{"compound": "Sc6CoSn2", "space_group": "P-62m", "method": "r2SCAN", "states at the Fermi level [per eV per atom]": 0.77}
{"compound": "Ba₆AuIn", "space_group": "R-3", "method": "r2SCAN", "formation energy [eV per atom]": -0.30}
{"compound": "Gd₂Pd₂Pb", "space_group": "P4/mbm", "method": "r2SCAN", "electrons per atom (filled shells, Pb 6s)": 1.5, "band centre from the Fermi level (filled shells, Pb 6s) [eV]": -8.90, "electrons per atom (filled shells, Pb 6p)": 2.8, "band centre from the Fermi level (filled shells, Pb 6p) [eV]": -2.43}
{"compound": "AgSbS₂", "space_group": "Fdd2", "method": "r2SCAN", "electron mass (along a) [m_e]": 0.28, "electron mass (along c) [m_e]": 0.44, "electron mass (along b) [m_e]": 0.90}